Calculated properties

TiNi₃Al₄ (I4/mmm) / DFT (PBEsol) / lowest optical phonon at the zone centre (negative if imaginary): 125.2 cm⁻¹
HfSe₅ (Cmcm) / BEEF-vdW / lowest optical phonon at the zone centre (negative if imaginary): 19.86 cm⁻¹
Mg₂CdZnO₄ (I-42m) / DFT (PBEsol) / lowest optical phonon at the zone centre (negative if imaginary): 123.9 cm⁻¹
K₂TlBr₃ (Immm) / MACE-MPA-0 (machine-learned potential) / lowest optical phonon at the zone centre (negative if imaginary): 34.94 cm⁻¹
Ni₃Te₂Se₄ (C2/m) / DFT (PBEsol) / lowest optical phonon at the zone centre (negative if imaginary): 71.87 cm⁻¹
Pt8PdAl2 (C2/m) / PET-OMat-S (machine-learned potential) / lowest optical phonon at the zone centre (negative if imaginary): 62.88 cm⁻¹
MnAu₂Ag₆ (C2/m) / SevenNet-l3i5 (machine-learned potential) / lowest optical phonon at the zone centre (negative if imaginary): 60.98 cm⁻¹
Co2Pt2NiAl (P4mm) / DFT (PBEsol) / lowest optical phonon at the zone centre (negative if imaginary): 81.45 cm⁻¹
CdZn₄S₂Se₃ (R3m) / PET-OMat-S (machine-learned potential) / lowest optical phonon at the zone centre (negative if imaginary): 33.76 cm⁻¹
CaMgP (I4/mmm) / MACE-MPA-0 (machine-learned potential) / lowest optical phonon at the zone centre (negative if imaginary): 121.3 cm⁻¹
HfPd4Al3 (R-3m) / DFT (PBEsol) / lowest optical phonon at the zone centre (negative if imaginary): 66.62 cm⁻¹
Hf₃FeRh₂ (P4/mmm) / r2SCAN meta-GGA / lowest optical phonon at the zone centre (negative if imaginary): 64.01 cm⁻¹